Calculated properties

Compound	Symmetry	System	Method	Surface energy γ [J/m2]
cubic HfTe2 (hafnium ditelluride)	Fd-3m	(001) face, thickness t = 14.1 Å	CHGNet 0.3.0 (machine-learned potential)	0.12